With r2SCAN+rVV10//rev-vdW-DF2, we obtain for atomic H adsorbed on Si-terminated CoSi2(111) precovered with 1.3 Co(Cp) per nm² (in-plane cell area 1.49 nm²) (remark: the same calculation in rev-vdW-DF2 missed its lab check on clean surfaces; the clean surface's cell may differ in width) an adsorption energy difference from the bare surface (positive if weaker) of 0.02 eV. With optB88-vdW//rev-vdW-DF2, we obtain for Rh(CH2CHCH2)3 adsorbed on Rh(111) precovered with 12.7 H per nm² (1.57 nm² cell) (remark: the same calculation in rev-vdW-DF2 missed its lab check on clean surfaces; it may split as it lands) an adsorption energy difference from the bare surface (positive if weaker) of 0.17 eV. With RPBE//rev-vdW-DF2, we obtain for N2 adsorbed on Ru(0001) precovered with 1.3 PhEt per nm² (1.59 nm² cell, PhEt: ethylbenzene) (remark: the same calculation in rev-vdW-DF2 missed its lab check on clean surfaces; the clean surface's cell may differ in width) an adsorption energy difference from the bare surface (positive if weaker) of 0.05 eV. With RPBE//rev-vdW-DF2, we obtain for H(ads) on Mo(110) with an existing C6H6 coverage of 1.7 nm⁻² (in-plane cell area 1.75 nm²) (remark: the same calculation in rev-vdW-DF2 missed its lab check on clean surfaces; the clean surface's cell may differ in width) an adsorption energy difference from the bare surface (positive if weaker) of 0.08 eV. Calculations on Ni(CO)4 adsorbed on Al/Ni-terminated NiAl(110) precovered with 6.4 CO per nm² (0.94 nm² cell) with RPBE//rev-vdW-DF2 (remark: the same calculation in rev-vdW-DF2 missed its lab check on clean surfaces; it binds differently on the clean surface) yield an adsorption energy difference from the bare surface (positive if weaker) of -0.33 eV. Calculations on H(ads) on Ir(111) predosed with P to 5.0 atoms per nm² (in-plane cell area 1.61 nm²) with optB88-vdW//rev-vdW-DF2 (remark: the same calculation in rev-vdW-DF2 missed its lab check on clean surfaces; the clean surface's cell may differ in width) yield an adsorption energy difference from the bare surface (positive if weaker) of 0.10 eV. Calculations on adsorbed SiH2Cl2 on the Si-terminated (111) surface of C54-phase TiSi2 at a preadsorbed Si coverage of 8.8 atoms nm⁻² (in-plane cell area 1.36 nm²) with r2SCAN+rVV10//rev-vdW-DF2 (remark: the same calculation in rev-vdW-DF2 missed its lab check on clean surfaces; an adsorbed state may be short-lived; it binds differently on the clean surface) yield an adsorption energy difference from the bare surface (positive if weaker) of 0.11 eV. With r2SCAN+rVV10//rev-vdW-DF2, we obtain for atomic H adsorbed on Al-terminated θ-CuAl2(001) precovered with 2.7 (Cp) per nm² (in-plane cell area 1.83 nm²) (remark: the same calculation in rev-vdW-DF2 missed its lab check on clean surfaces; the clean surface's cell may differ in width) an adsorption energy difference from the bare surface (positive if weaker) of -0.07 eV.